Computed values

At the r2SCAN+U level, trigonal BiMn2O6 [P-31m] shows a ratio of bulk to shear moduli (K/G) of 1.95, a v_l of 6.56 km/s, a transverse sound velocity of 3.62 km/s, a mean sound velocity v_m of 4.03 km/s, a T_Debye of 538 K and a κ_ph,min of 1.5 W/(m K).
At the r2SCAN level, Sr2BiAuO6 [C2/m] shows a modulus of rigidity of 34.0 GPa, a modulus of elasticity of 92.0 GPa, a Poisson ratio of 0.35, a crystallographic density D_x of 7.43 g cm⁻³, a bulk modulus B of 97.7 GPa and an A^U of 3.1.
According to r2SCAN + spin-orbit coupling, monoclinic Na3Mg2SbO6 [C2/m] has an energy separation of the spin-split valence bands of 0.00 meV, a coefficient α of the SOC-induced valence-band spin splitting of 0.00 eV Å, a conduction-electron spin splitting of 0.00 meV and a spin-splitting coefficient α_CB of 0.00 eV Å.
At the r2SCAN level, tetragonal La2Ni4Ge3Sb [P4mm] shows an unscreened free-carrier plasma energy ħω_p of 4.25 eV, a minimum unscreened plasma energy over polarizations of 3.93 eV, an energy of the lowest-lying plasmon of 14.70 eV, a total solar absorptance of an opaque surface of 49 %, a T_lum (film thickness 10 nm) of 36 % and a width of the hyperbolic region of 0.00 eV.
According to r2SCAN+U shifted to the HSE06 gap, CrSnRuO6 [P42nm] has a n_∞ of 2.73, an optical permittivity ε_opt of 7.44, an index of refraction at 589 nm of 2.97, an optical anisotropy Δn in the long-wavelength limit of 0.157, an optical birefringence at 589 nm of 0.804 and a direct absorption onset at α = 1 μm⁻¹ of 1.28 eV.
According to HSE06, orthorhombic K4TlPu3O12 [Fmmm] has a calculated electronic band gap of 1.42 eV.
At the r2SCAN level, ZrCu6Al6 [Immm] shows an imaginary part of the interband dielectric function at 3 eV of 17 and an imaginary part of the interband dielectric function at 5 eV of 8.4.
At the r2SCAN level, tetragonal YRuPdSi2 [I-4m2] shows an ε_1 at 633 nm of -7.1 and an ε_2 at 633 nm of 21.